First-principles data

With r2SCAN with half a core hole, we obtain for the mean spectrum of 8 random O atoms in a-InGaZnO (In:Ga:Zn = 3:1:2) (pristine, quenched model 4, 1 eV broadening, energies calibrated against the measured ZnO peak) (remark: not checked against measurements; a learned potential made the glass) a σ_peak (O K-edge absorption, 1st of 2 peaks) of 0.86 Mb and a σ_abs at O K-edge peak 2 of 2 of 0.89 Mb.

With r2SCAN, we obtain for germanium incorporated on the aluminum sublattice complexed with oxygen incorporated on the nitrogen sublattice in w-AlN (in the q = 0 charge state) a Bader charge on a single Al atom at 5.2 Å from the defect centre of 2.41 e.

With r2SCAN, we obtain for the tetragonal (P42/nmc) phase of ZrO2 doped with Gd on 6.25% of cation sites, with 1.56% of the O sites vacant for charge compensation (polar-phase (111) in-plane lattice, ε_∥ = -1%, this phase in its lowest-energy epitaxial orientation, single quasirandom Zr30Gd2O63 supercell) (remark: the same calculation in r2SCAN+rVV10 missed its lab check) a one third of the trace of the static dielectric tensor at fixed strain of 50.3, a static permittivity normal to the film at fixed strain, with its fourfold axis at about 55° to the film's normal of 62.6, a lowest principal static κ at fixed strain of 20.9, an intermediate principal static κ at fixed strain of 48.0 and a highest principal static relative permittivity at constant strain of 82.1.

With r2SCAN+rVV10, we obtain for the band of the bend of OH bonded to Ga (6 modes per cell) on GaAs(110) surface with each top-layer Ga capped by one OH and each top-layer As by one H (lateral cell size 1.4 nm²) an intensity-weighted mean harmonic frequency of 856 cm^-1 and a harmonic frequency with H replaced by D of 606 cm^-1.

With ωB97M-V/SMD//B3LYP-D4, we obtain for the aqueous GeCl3-OGeH3 + HF2⁻ reaction (Ge–O cleavage, GeO2 cluster model) (3 additional explicit water molecules, 1 M etchant, associative mechanism) (remark: this method missed its lab check; rough, as its top isn't a saddle) an overall free-energy barrier ΔG‡ (25 °C, largest climb from the reactants or any earlier minimum) of 39.1 kJ/mol, a log10 k (Eyring, per bond, k in s⁻¹, 25 °C, 1 M etchant) of 5.9 and an Eyring log(k_2/M⁻¹ s⁻¹) per bond at 25 °C and infinite dilution of 5.9.

Calculations on the P21/c monoclinic phase of Hf0.5Zr0.5O2 with Al dopants on 9.38% of cation sites and P co-dopants on 9.38% (stress-free, Hf13Zr13Al3P3O64 SQS supercell, one configuration) with LDA (remark: not checked against measurements) yield a calculated band gap E_g (counting any defect levels) of 3.55 eV.

Calculations on Pca2₁ HfO2 with 6.25% Ce on the cation sites ((111) film, +3% biaxial strain, Hf30Ce2O64 SQS cell, single domain, axis 1 = long axis, axis 3 ∥ P (fluorite reference)) with PBEsol (remark: not checked against measurements) yield a piezoelectric stress constant e31 of -3.53 C m⁻², a piezoelectric stress constant e32 of -2.14 C m⁻², a piezoelectric stress constant e15 of -0.58 C m⁻² and a piezoelectric stress constant e24 of 0.72 C m⁻².

Calculations on CH3 adsorbed on Ru/Si-terminated CsCl-type RuSi(110) (simulation cell of 0.97 nm² in the surface plane) with rev-vdW-DF2 yield a work function at an adsorbate density of 1.0 nm⁻² of 5.09 eV, a q_Bader per adsorbate (average, 1.0 nm⁻²) of -0.22 e, a work function at an adsorbate density of 4.1 nm⁻² of 4.88 eV, a q_Bader per adsorbate (average, 4.1 nm⁻²) of -0.22 e, a work function at an adsorbate density of 6.2 nm⁻² of 4.92 eV and a q_Bader per adsorbate (average, 6.2 nm⁻²) of -0.22 e.

Calculations on the reaction [C2H3O2]* + HfCl4 → Cl* + [C2H3O2]HfCl3 at a full inhibitor layer of acetic acid (bound by AcOH + OH* → C2H3O2* + H2O; 3.4 per nm²) on amorphous WO3 with 4.1 OH per nm² (a model of tungsten's native oxide) (1.46 nm² cell) with ωB97M-V//r2SCAN+rVV10 (remark: not checked against measurements; an unconfirmed saddle; one patch of a glass that a learned potential made) yield an energy of the transition state with respect to the separated reactants of 0.34 eV and a transition-state energy relative to the adsorbed state of 1.90 eV.

With PBEsol, we obtain for w-Al0.75Sc0.25N with 6.25% Zr and 2.08% compensating vacancies on the cation sublattice ((0001) layer biaxially strained by -1%, one Al32Sc12Zr3N48 quasirandom cell, no configurational averaging) (remark: the same calculation in HSE06 missed its lab check) a calculated band gap E_g (counting any defect levels) of 2.42 eV.

Calculations on an O atom (neighbours Ga at 1.90 Å (which has 4 O), Ga at 1.94 Å (5 O), Zn at 1.99 Å (4 O), In at 2.24 Å (6 O)) in InGaZnO4 (amorphous, low density, 5.53 g/cm³) (pristine, quenched model 1, 1 eV broadening, energies calibrated against the measured ZnO peak) with r2SCAN with a full core hole (remark: such values missed their lab check; a learned potential made the glass) yield an O K-edge absorption onset at a cross section of 0.25 Mb of 532.67 eV, an O K-edge XAS intensity-weighted average energy (IWAE, 528–548 eV) of 538.84 eV, a 1st peak energy in O K-XANES (of 2 peaks) of 534.2 eV and an E_peak (O K-edge XAS, 2nd of 2 peaks) of 537.5 eV.

With HSE06+rVV10 on r2SCAN+rVV10 geometries, we obtain for one Na atom on a free-standing 1H-WSe2 sheet with an O impurity on one Se site of the upper surface (remark: not checked against measurements) an out-of-plane diffusion barrier across the sheet from the top side, from the landing site of 5.66 eV and an E_a for penetration of the sheet from below, from the landing site of 5.18 eV.